We ran GGA-PBEsol on the (100) surface plane of BaPt₂GeBi (space group P2₁/m, No. 11) (19.1 Å slab) and found that its vacuum work function is 3.67 eV.
We ran SOGGA on a cobalt-for-lithium substitution (CoLi) in CsLiHgSe₂ (space group I4̄m2, No. 119) (1/5 substitution) (remark: doubtful) and found that its calculated max. energy gap near E_F is 0.320 eV.
When a tin-for-scandium substitution (SnSc) in ScInN₂ (space group Pmc2₁, No. 26) (1/8 substitution) is calculated with GGA-PBEsol, the substitution energy is 4.04 eV.
We ran r²SCAN on a zinc-for-magnesium substitution (ZnMg) in MgZr₂In (space group P4/mmm, No. 123) (1/8 substitution) and found that its substitution energy is -0.32 eV.
We ran r2SCAN+rVV10 on a gold-for-nickel substitution (AuNi) in ZrNi₄In (space group F4̄3m, No. 216) (1/16 substitution) and found that its D(E) averaged from about 0.4 eV below to about 0.4 eV above E_F is 0.791 states/eV per atom.
We ran r²SCAN on a neutral cesium monovacancy (VCs) in cesium hexabromouranate(IV) (space group Fm3̄m, No. 225) (supercell size: 36 atoms) and found that its cell spin magnetic moment is 6.997 Bohr magnetons and its maximum local spin moment is 1.905 Bohr magnetons.
When In substituting for Zr in ZrSi2 (space group C2/c) (1 in 10) is calculated with HSE (remark: doubtful: it includes the strain energy of another functional's geometry), the substitution energy is 5.40 eV.
When a neutral bismuth monovacancy (VBi) (site 1 of 3) in RhAu₂Bi₄ (space group C2/m, No. 12) (supercell size: 28 atoms) is calculated with DFT-LDA, the D(E) averaged from about 0.4 eV below to about 0.4 eV above E_F is 0.533 states/eV per atom.
We ran r²SCAN on a (110)-oriented film of Ti₂NbRu₃ (≈9-Å-thick layer, film plane {110} in the underlying cubic frame, outermost Ru exchanged for Co) and found that its D(E) averaged from about 0.2 eV below to about 0.2 eV above E_F is 0.640 states/eV per atom.
When the (010) surface of Sr2AgGa (space group Amm2) (4.5 Å film) is calculated with HISS, the vacuum work function is 2.27 eV.
We ran GGA-PBEsol on Co7Al (space group Fm-3m) and found that its D(E) averaged from about 0.4 eV below to about 0.4 eV above E_F is 1.370 states/eV per atom, its spin polarization near the Fermi level is -47.69 % and its maximum local spin moment is 1.423 Bohr magnetons.
When a neutral selenium monovacancy (v_Se) (next to 1 Mo and 2 V) in WMo₂VSe₈ (space group Pmm2, No. 25) (vs. pure elements, 24 atoms/cell) is calculated with MS-PBEl (remark: doubtful: it includes the strain energy of another functional's geometry), the E_f is 2.05 eV.